With OFR2, we obtain for orthorhombic W-Ir-Rh-Al compound W₂IrRh₃Al₂ (Cmcm) a density of states within about 0.4 eV of the Fermi level of 0.350 states/eV per atom.
With r2SCAN, we obtain for Cr6FeCoB4 (Amm2) (+1.6% biaxial strain in the (001) plane) a density of states within about 0.4 eV of the Fermi level of 0.728 states/eV per atom, an energy relative to the unstrained cell of 8.606 meV/atom and a mean in-plane stress, positive in tension of 9.552 GPa.
Calculations on trigonal WTaS₂Te₂ (P3m1) with LDA (remark: doubtful: the average over energy may be far from the value at the Fermi level itself, and can even change the other way) yield a density of states within about 0.4 eV of the Fermi level of 0.498 states/eV per atom.
With PBEsol, we obtain for Hf2ZrScNb4 (Cmm2) (Cmm2 order with 0% unlike pairs) a density of states within about 0.4 eV of the Fermi level of 1.453 states/eV per atom.
Calculations on cubic Y-Ir-Pb compound Y₄Ir₇Pb₆ (Im3̄m) with OFR2 yield a density of states within about 0.4 eV of the Fermi level of 0.408 states/eV per atom.
With HSE06+D3(BJ), we obtain for monoclinic InSbSe₄ (P2/m) a density of states within about 0.4 eV of the Fermi level of 0.423 states/eV per atom.
With r2SCAN, we obtain for monoclinic Fe-Co-Ga compound FeCo₆Ga₃ (P2₁/m) ([100] axis strained uniaxially by +1.5%) a density of states within about 0.4 eV of the Fermi level of 0.488 states/eV per atom, a spin polarisation near the Fermi level of -30.44 %, a largest spin moment on one atom of 3.062 μB, an energy relative to the unstrained cell of 1.933 meV/atom and a uniaxial stress, positive in tension of 3.429 GPa.
With HSE03, we obtain for Hf2Zr2Pt3Au (P1) a density of states within about 0.4 eV of the Fermi level of 0.691 states/eV per atom.
Calculations on orthorhombic manganese vanadium oxide (MnVO₄) (Pmc2₁) with r2SCAN+rVV10 yield a density of states within about 0.4 eV of the Fermi level of 0.239 states/eV per atom, a spin polarisation near the Fermi level of 96.85 % and a largest spin moment on one atom of 2.748 μB.
With PBEsol, we obtain for orthorhombic La-Y-Pt-Ni compound LaYPt₄Ni₆ (Immm) (non-spin-polarized) a density of states within about 0.4 eV of the Fermi level of 1.081 states/eV per atom and an energy relative to the ferromagnetic start of 3.65 meV per Ni atom.
With PBEsol, we obtain for Co3BiO8 (R-3m) (at 20 GPa) a density of states within about 0.4 eV of the Fermi level of 0.714 states/eV per atom, a spin polarisation near the Fermi level of -61.74 % and a largest spin moment on one atom of 0.510 μB.
With r2SCAN, we obtain for monoclinic scandium zirconium nitride (ScZr₅N₆) (C2/m) (external pressure of 4 GPa) a density of states within about 0.4 eV of the Fermi level of 0.276 states/eV per atom.